First-principles data

Compound & System & Theory & Remark & Initial-state In 1s binding-energy shift (relative to its element's mean in the defect-free film) [eV] & Initial-state In 1s binding-energy shift (relative to the same atom without the defect) [eV] \\
\hline
amorphous In-Ga-Zn oxide (In:Ga:Zn = 2:1:1) & In atom (bonded to 5 O and 1 H; to 6 O without the defect; 1.94 Å from the defect) at an O vacancy holding one H (charge +1; as H on metal; the missing O was bonded to 3 In; nearest metals In at 1.9 Å, In at 2.1 Å, In at 2.3 Å, In at 3.1 Å and Ga at 3.3 Å) & r2SCAN meta-GGA & not checked against measurements; a learned potential made the glass; without the cell's charged background, about 0.2 eV higher per unit of positive charge; with the core hole its sign may differ & -0.02 & 0.71 \\
amorphous In-Ga oxide (In:Ga = 3:1) & In atom (bonded to 6 O; to 5 O without the defect; 2.88 Å from the defect) at interstitial H (charge +1; as a hydroxyl; nearest metals In at 2.5 Å, In at 2.7 Å, In at 2.9 Å, In at 3.2 Å and In at 3.3 Å) & r2SCAN meta-GGA & not checked against measurements; a learned potential made the glass; without the cell's charged background, about 0.2 eV higher per unit of positive charge; with the core hole its sign may differ & -0.13 & -0.06 \\
amorphous In-Ga oxide (In:Ga = 2:1) & In atom (bonded to 5 O; 2.77 Å from the defect) at interstitial H (charge +1; as a hydroxyl; nearest metals Ga at 2.2 Å, Ga at 2.5 Å, In at 2.7 Å, In at 2.8 Å and Ga at 2.8 Å) & r2SCAN meta-GGA & not checked against measurements; a learned potential made the glass; without the cell's charged background, about 0.2 eV higher per unit of positive charge; with the core hole its sign may differ & -0.14 & 0.09 \\
a-In-Ga-O (cation ratio In:Ga = 1:2) & In atom (bonded to 6 O; to 5 O without the defect; 2.58 Å from the defect) at interstitial H (charge +1; as a hydroxyl; nearest metals Ga at 2.4 Å, In at 2.6 Å, In at 2.7 Å, In at 3.0 Å and Ga at 3.1 Å) & r2SCAN meta-GGA & not checked against measurements; a learned potential made the glass; without the cell's charged background, about 0.2 eV higher per unit of positive charge; with the core hole its sign may differ & 0.08 & 0.40 \\
amorphous In-Ga-Zn oxide (In:Ga:Zn = 3:2:1) & In atom (bonded to 5 O; 3.90 Å from the defect) at an O vacancy holding one H (charge -1; as H on metal; the missing O was bonded to 2 In and 1 Ga; nearest metals Ga at 1.9 Å, In at 2.3 Å, In at 2.3 Å, In at 3.3 Å and In at 3.5 Å) & r2SCAN meta-GGA & not checked against measurements; a learned potential made the glass; it may ionize in a larger cell; metals trap two of the electrons, and in HSE06 such forms are almost never as stable as charge +1; without the cell's charged background, about 0.2 eV higher per unit of positive charge; with the core hole its sign may differ & 0.00 & 0.03 \\
a-In-Ga-O (cation ratio In:Ga = 1:1) & In atom (bonded to 5 O; 3.51 Å from the defect) at interstitial H (charge -1; as a hydroxyl; nearest metals Ga at 2.3 Å, Ga at 2.6 Å, In at 2.6 Å, In at 2.9 Å and Ga at 3.1 Å) & r2SCAN meta-GGA & not checked against measurements; a learned potential made the glass; metals trap two of the electrons, and in HSE06 such forms are almost never as stable as charge +1; includes a lasting rearrangement of the glass; without the cell's charged background, about 0.2 eV higher per unit of positive charge; with the core hole its sign may differ & 0.12 & 0.07 \\
amorphous multicomponent oxide with In, Ga and Zn cations in a mole ratio of 10:1:1 & In atom (bonded to 4 O; to 5 O without the defect; 2.52 Å from the defect) at an O vacancy holding one H (charge -1; as H on metal; the missing O was bonded to 4 In; nearest metals In at 2.0 Å, In at 2.5 Å, In at 2.5 Å, Ga at 2.7 Å and In at 3.2 Å) & r2SCAN meta-GGA & not checked against measurements; a learned potential made the glass; it may ionize in a larger cell; metals trap two of the electrons, and in HSE06 such forms are almost never as stable as charge +1; includes a lasting rearrangement of the glass; without the cell's charged background, about 0.2 eV higher per unit of positive charge; with the core hole its sign may differ & 0.53 & 0.10 \\
a-In-Zn-O (cation ratio In:Zn = 2:1) & In atom (neighbours O at 2.14, 2.14, 2.15, 2.20, 2.29 and 2.31 Å; nearest metal Zn at 2.98 Å; 2.65 Å from the defect) at interstitial H (charge +1; as a hydroxyl; nearest metals Zn at 2.4 Å, In at 2.5 Å, In at 2.6 Å, In at 2.7 Å and Zn at 2.8 Å) & r2SCAN meta-GGA & not checked against measurements; a learned potential made the glass; without the cell's charged background, about 0.2 eV higher per unit of positive charge; with the core hole its sign may differ & 0.10 & 0.37 \\
a-In-Zn-O (cation ratio In:Zn = 5:1) & In atom (bonded to 6 O; 3.02 Å from the defect) at an O vacancy holding two H (charge 0; as two H on metals; the missing O was bonded to 3 In; nearest metals In at 1.8 Å, In at 2.2 Å, In at 2.3 Å, In at 3.1 Å and In at 3.3 Å) & r2SCAN meta-GGA & not checked against measurements; a learned potential made the glass; includes a lasting rearrangement of the glass; with the core hole its sign may differ & -0.12 & -0.07 \\
amorphous multicomponent oxide with In, Ga and Zn cations in a mole ratio of 3:1:1 & In atom (with a share of the trapped electrons; neighbours O at 2.16, 2.17, 2.30 and 2.36 Å; nearest metal Ga at 2.66 Å; 4.73 Å from the defect) at an O vacancy holding one H (charge -1; as H on metal; the missing O was bonded to 2 In and 1 Ga; nearest metals In at 2.0 Å, Ga at 2.2 Å, In at 2.3 Å, In at 3.4 Å and Ga at 3.6 Å) & r2SCAN meta-GGA & not checked against measurements; a learned potential made the glass; metals trap two of the electrons, and in HSE06 such forms are almost never as stable as charge +1; without the cell's charged background, about 0.2 eV higher per unit of positive charge; with the core hole its sign may differ & 0.34 & -0.17 \\
amorphous multicomponent oxide with In, Ga and Zn cations in a mole ratio of 5:1:3 & In atom (bonded to 5 O; 3.90 Å from the defect) at an O vacancy holding two H (charge +2; as one H on metal and a hydroxyl; the missing O was bonded to 2 In and 2 Zn; nearest metals In at 1.9 Å, Zn at 2.1 Å, Zn at 2.2 Å, In at 2.6 Å and Zn at 3.7 Å) & r2SCAN meta-GGA & not checked against measurements; a learned potential made the glass; without the cell's charged background, about 0.2 eV higher per unit of positive charge; with the core hole its sign may differ & 0.30 & 0.15 \\